Calculations on BaCa6O17P4 (space group R-3m) with DFT-r2SCAN yield a formation energy from the elements of -3.17 eV/atom.
With r2SCAN+rVV10, we obtain for CdMgGe2As4 (space group I-4) a root mean square atomic displacement (As, ∥ c, 298 K) of 0.106 Å and a root-mean-square displacement of arsenic perpendicular to the c axis at 298 K of 0.100 Å.